Calculated properties

ZrTiO4 (#31), Nb on the Ti site, sublattice concentration 1/4 by PBEsol+U (remark: doubtful: the moment doesn't fit the electron count, so bands are partly filled on this k-mesh) → net magnetic moment of the simulation cell (spin only) 0.777 μ_B, largest single-site spin moment (m_max) 0.434 μ_B
Ge2SiN4 (Cc), In substituting for Ge (site 1 of 2), 1 in 8 by PBEsol → net magnetic moment of the simulation cell (spin only) 0.999 μ_B, largest single-site spin moment (m_max) 0.116 μ_B
CdZnS2 (#156), neutral vacancy on the Zn sublattice, supercell of 36 atoms by LDA (remark: doubtful: the moment doesn't fit the electron count, so bands are partly filled on this k-mesh) → net magnetic moment of the simulation cell (spin only) 0.822 μ_B, largest single-site spin moment (m_max) 0.160 μ_B
GaAl5N6 (#146), C on the N site (site 4 of 4), 16.7% C doping by LDA (VWN) (remark: doubtful: the moment doesn't fit the electron count, so bands are partly filled on this k-mesh) → net magnetic moment of the simulation cell (spin only) 0.823 μ_B, largest single-site spin moment (m_max) 0.290 μ_B
Li2ZrTeO6 (#146), neutral Zr-on-Te antisite defect, supercell of 40 atoms by WC → net magnetic moment of the simulation cell (spin only) 2 μ_B, largest single-site spin moment (m_max) 0.203 μ_B
Ga4TeSe3 (#156), As on the Se site (site 2 of 3), 8.33% As doping by PBE+D3(BJ) (remark: doubtful: the moment doesn't fit the electron count, so bands are partly filled on this k-mesh) → net magnetic moment of the simulation cell (spin only) 0.777 μ_B, largest single-site spin moment (m_max) 0.061 μ_B
WMoSe3Te (#156), Fe on the W site, sublattice concentration 1/4 by rev-vdW-DF2 → net magnetic moment of the simulation cell (spin only) 2.003 μ_B, largest single-site spin moment (m_max) 1.859 μ_B
SiGe (#156), neutral vacancy on the Ge sublattice (next to 4 Ge), supercell of 24 atoms by PBEsol (remark: doubtful) → net magnetic moment of the simulation cell (spin only) 0.222 μ_B, largest single-site spin moment (m_max) 0.050 μ_B
low-temperature Li3AsO4, Cl on the O site (site 3 of 3), sublattice concentration 1/16 by PBEsol → net magnetic moment of the simulation cell (spin only) 1 μ_B, largest single-site spin moment (m_max) 0.142 μ_B
Zr3VN4 (#123), Ta on the vanadium site, sublattice concentration 1/4 by PBE (remark: doubtful) → net magnetic moment of the simulation cell (spin only) 1.677 μ_B
In2AlP2Sb (#156), neutral vacancy on the In sublattice (site 1 of 4), supercell of 36 atoms by PBEsol (remark: doubtful: the moment doesn't fit the electron count, so bands are partly filled on this k-mesh) → net magnetic moment of the simulation cell (spin only) 0.524 μ_B, largest single-site spin moment (m_max) 0.071 μ_B
Cu2InGaO4 (Pmma), neutral In vacancy, 32-atom cell by r2SCAN → net magnetic moment of the simulation cell (spin only) 3 μ_B, largest single-site spin moment (m_max) 0.270 μ_B
LiAlO2 (P41212), Cd substituting for Li, 12.5% Cd by PBEsol (remark: doubtful) → net magnetic moment of the simulation cell (spin only) 0.244 μ_B, largest single-site spin moment (m_max) 0.051 μ_B
WMoS2Te2 (P3m1), P substituting for S (next to 3 W), 25% P by HSE06 (remark: doubtful) → net magnetic moment of the simulation cell (spin only) 0.425 μ_B, largest single-site spin moment (m_max) 0.259 μ_B
eskolaite (Cr2O3), neutral vacancy on the Cr sublattice, supercell of 40 atoms by PBEsol → net magnetic moment of the simulation cell (spin only) 0.001 μ_B, largest single-site spin moment (m_max) 2.589 μ_B
Ti3VO8 (#6), neutral vacancy on the O sublattice (site 6 of 8), supercell of 24 atoms by PBE → net magnetic moment of the simulation cell (spin only) 4 μ_B, largest single-site spin moment (m_max) 1.183 μ_B